DFT results

Within r2SCAN meta-GGA, MnZrSi (space group P4/nmm) is found to have a mean E$_{vac}$ for a set of vacancies of 2.54 eV.
C54 TiSi2 (space group Fddd) was studied in r2SCAN meta-GGA, where its mean E$_{vac}$ for a set of vacancies equals 2.47 eV.
Within r2SCAN meta-GGA, Ni$_{5}$Nb (space group F$\bar{4}$3m) is found to have a mean E$_{vac}$ for a set of vacancies of 1.71 eV.
Ru$_{2}$LuHo$_{2}$Si$_{3}$ (space group Cmcm) was studied in r2SCAN meta-GGA, where its mean E$_{vac}$ for a set of vacancies equals 2.57 eV.
Within r2SCAN meta-GGA, titanium(II) oxide (space group P$\bar{6}$2m) is found to have a mean E$_{vac}$ for a set of vacancies of 0.98 eV.
Within r2SCAN meta-GGA, Ga$_{3}$Co$_{8}$Ta$_{3}$TiSi (space group Pm$\bar{3}$m) is found to have a mean E$_{vac}$ for a set of vacancies of 1.53 eV.
Within r2SCAN meta-GGA, Co$_{2}$Fe$_{3}$Mn$_{3}$Zr$_{4}$ (space group P$\bar{6}$m2) is found to have a mean E$_{vac}$ for a set of vacancies of 2.71 eV.
Within r2SCAN meta-GGA, PdBaSi (space group P2$_{1}$3) is found to have a mean E$_{vac}$ for a set of vacancies of 2.02 eV.
Within GGA-PBEsol, MoSc$_{2}$Si$_{2}$ (space group P4/mbm) is found to have a mean E$_{vac}$ for a set of vacancies of 2.89 eV.
CoWSi (space group Ama2) was studied in r2SCAN meta-GGA, where its mean E$_{vac}$ for a set of vacancies equals 2.03 eV.
Within r2SCAN meta-GGA, Pt2Mo-type Ni$_{2}$V is found to have a mean E$_{vac}$ for a set of vacancies of 2.11 eV.
Within r2SCAN meta-GGA, Y11Ge10 (space group I4/mmm) is found to have a mean E$_{vac}$ for a set of vacancies of 0.81 eV.
Within r2SCAN meta-GGA, SnY$_{2}$Sb (space group R$\bar{3}$m) is found to have a mean E$_{vac}$ for a set of vacancies of 2.09 eV.
Within r2SCAN meta-GGA, Mg$_{13}$Sr$_{6}$Sb$_{13}$ (space group P$\bar{3}$) is found to have a mean E$_{vac}$ for a set of vacancies of 1.05 eV.
Within r2SCAN meta-GGA, Sc3Zr2Ni5Sn5 (space group Imm2) is found to have a mean E$_{vac}$ for a set of vacancies of 2.19 eV.
Within r2SCAN meta-GGA, InMgBa (space group P4/nmm) is found to have a mean E$_{vac}$ for a set of vacancies of 1.21 eV.